Simulation summary

At the DD-r²SCAN level, a defect pair of a gallium substitutional on aluminum and a carbon substitutional on aluminum in corundum (alumina) (most stable configuration of each charge state) (remark: not checked against measurements) shows a (3+/2+) charge transition level above the VBM of 1.26 eV, a ∂(ε(+3/+2) − E_VBM)/∂P of -15 meV/GPa and a pressure dependence of the (+3/+2) level depth below EC, d(EC − ET)/dP of 65 meV/GPa. At the HSE06 level, a defect pair of a magnesium substitutional on silicon and a boron substitutional on silicon in alpha-quartz silica (most stable configuration of each charge state) (remark: not checked against measurements) shows an acceptor ionization energy (0/1-) of 3.14 eV, a ∂(ε(0/-1) − E_VBM)/∂P of 119 meV/GPa and a pressure dependence of the (0/-1) level depth below EC, d(EC − ET)/dP of -14 meV/GPa.